First-principles data

Calculations on Sn2GeSi (Pmm2) (-1.5% biaxial strain in the (001) plane) with DFT-PBEsol yield a total energy per atom referenced to zero strain of 4.000 meV/atom and an avg. in-plane stress (+ = tension) of -1.466 GPa.
With DFT-PBEsol, we obtain for Sn3GeSi2N8 (Pm) (+0.75% biaxial strain in the (010) plane) a total energy per atom referenced to zero strain of 1.378 meV/atom and an avg. in-plane stress (+ = tension) of 2.345 GPa.
With PET-OMAD-S (machine-learned potential), we obtain for Hf₂ZrTiO₈ (#111) (uniaxial strain ε = +1.5% along [100]) a V/N of 10.7 A^3/atom.
With PBE+U, we obtain for K₂Hf₄Cr₂O₁₃ (#12) a cell length a of 15.80 angstrom, a b-axis lattice constant of 4.001 angstrom, a c of 9.617 angstrom and a lattice parameter β (conventional cell) of 97.40 degrees.